## Au2PdIn [Pmmm]
PBE results
lowest optical-branch frequency at the BZ center (negative for an imaginary mode): 77.91 cm^-1

## Ti4CN3 [C2/m], +2.25% biaxial strain in the (001) plane
MACE-MPA-0 (machine-learned potential) results
ΔE vs. the undeformed cell: 17.32 meV/atom
direction-averaged in-plane stress σ_ip (positive for tension): 12.18 GPa

## In2SeS [Pmn21], at 4 GPa
PBE results
theoretical minimum direct band gap: 1.221 eV

## LiNbO3-type InFeO3, +2% (11-20) biaxial strain, out-of-plane dimension fixed
PBEsol results
remark: not the ground state
magnetic moment per atom: 0.7 Bohr magnetons per atom